Simulation summary

DFT-PBEsol predicts that perovskite-structured GdScO3 (stress-free, space group Pnma, pseudocubic axes a ≤ b ≤ c) (remark: the same calculation in PBEsol on the r2SCAN+rVV10 structure missed its lab check) has an optical permittivity along a of 4.93, an optical permittivity along b of 4.93 and an optical permittivity along c of 4.66.
rev-vdW-DF2 predicts that the band of the Si-H stretch of SiH bonded to three Si (one mode per cell) at the reacting site after the step BH3(g) → BH2* + H* (at the two atoms of one dimer (bare Si and bare Si)) on clean (2 × 1) Si(001) surface (2.4 nm² cell) (remark: the product may have lower forms) has a mean length of the stretching bonds of 1.511 Å.
ωB97M-V//ωB97X-D3(BJ) predicts that the gas-phase dissociative electron attachment e⁻ + FeCp(SiH3)(CO)2 → FeCp(SiH3)(CO)⁻ + CO (remark: not checked against measurements; the double hybrid and the other functionals disagree) has a thermochemical threshold energy at 0 K of 0.12 eV.
PBEsol ΔSCF on r2SCAN+rVV10 geometries gives a surface W atom (bonded to 10 W, and to 2 C of the adsorbate; 0.2 Å above the adsorbate-free surface's top heavy atom; one of 2 alike) beside intact adsorbed tricarbonyl(2,3-dimethylbutadiene)ruthenium on pristine tungsten (110) substrate (coverage 0.88 per nm²) (remark: its lab check passed, but had no case like this; at best metastable, as a reacted form is lower) a core-level W 4f7/2 binding energy (from the Fermi level, calibrated to one measured line) of 31.48 eV and a core-level W 4f7/2 binding-energy shift (relative to the substrate's own line) of 0.09 eV.
DFT-r2SCAN gives an O atom (bonded to 4 In; 3.12 Å from the defect) at interstitial H (charge -1; as a hydroxyl; nearest metals In at 2.7 Å, In at 2.8 Å, In at 2.9 Å, In at 3.0 Å and Zn at 3.1 Å) in amorphous In-Ga-Zn oxide (In:Ga:Zn = 3:1:1) (remark: such values missed their lab check; a learned potential made the glass; metals trap two of the electrons, and in HSE06 such forms are almost never as stable as charge +1; includes a lasting rearrangement of the glass) a quadrupole coupling C_Q of ¹⁷O of -2.83 MHz and a field-gradient asymmetry η of 0.28.
DFT-r2SCAN gives Re at the Σ5 (210)[001] symmetric tilt grain boundary in bcc Mo (one solute atom per 0.89 nm²) (remark: not checked against measurements) a free-surface segregation energy from a substitutional site in bulk Mo (negative if bound) (solute at its most stable site on either fracture surface) of -0.11 eV.
DFT-r2SCAN predicts that the Cl_{O}–H_{i} center in m-ZrO2 (in its lowest form at each charge) (remark: the supercell may bias an open shell's anisotropy; not checked against measurements) has a lowest principal value of the elastic dipole (positive if it expands the crystal) (charge -1, Fermi level at the valence band top) of 4.7 eV, a middle principal value of the elastic dipole (positive if it expands the crystal) (charge -1, Fermi level at the valence band top) of 11.0 eV and a highest principal value of the elastic dipole (positive if it expands the crystal) (charge -1, Fermi level at the valence band top) of 17.7 eV.
B2GP-PLYP-D3(BJ)//ωB97X-D3(BJ) predicts that the gas-phase dissociative ionization e⁻ + Mo(cod)(CO)3 → Mo(cod)(CO)2⁺ + CO + 2 e⁻ (cod: 1,5-cyclooctadiene) (remark: not checked against measurements) has a thermochemical threshold energy at 0 K of 8.60 eV.
harmonic transition-state theory on rev-vdW-DF2 gives the surface reaction AlH3Cl* + Cu* → AlH2Cl* + CuH* on the Al-terminated (001) surface of θ-CuAl2 (remark: this method missed its lab check on barriers; the saddle has no imaginary mode on a rigid slab) a log10 of the backward rate constant in s⁻¹ (300 °C, per site at unit coverages) of 10.1.
harmonic transition-state theory on r2SCAN+rVV10//rev-vdW-DF2 gives Al(C2H5)3F* + TiF3* → Al(C2H5)2F* + Ti(C2H5)F3* on Al3Ti(110) (Al termination) (remark: the same calculation in rev-vdW-DF2 missed its lab check on barriers; no saddle was found on the path) a log10 of the backward rate constant in s⁻¹ (300 °C, per site at unit coverages) of 4.7.
r2SCAN-D4//rev-vdW-DF2 predicts that the sublimation Al2(NHtBu)2(NMe2)4(s) → Al2(NHtBu)2(NMe2)4(g) (molecular crystal, space group P21/c, 2 formula units per primitive cell) (remark: the same calculation in rev-vdW-DF2 missed its lab check on differences between like compounds) has a static sublimation energy (no vibrations) of 120.4 kJ/mol, a sublimation enthalpy at 298 K (estimated as the static energy minus 2RT) of 115.5 kJ/mol and a D4 dispersion part of the static sublimation energy of 82.9 kJ/mol.
transition-state theory on optB88-vdW//r2SCAN+rVV10 gives tricarbonyl(trimethylenemethane)ruthenium adsorbed on a full inhibitor layer of butanoic acid (bound by nPrCOOH + NH2* → C4H7O2* + NH3; 4.3 per nm²) on amorphous Si3N4 with 4.3 NH2 and 4.3 NH per nm² (1.16 nm² cell, gas at 10 Pa) (remark: not checked against measurements; one patch of a glass that a learned potential made; the slab has a lower form; with estimated vibrations) a log10 of the equilibrium fractional coverage by the intact molecule, ignoring reactions (250 °C) of -7.0.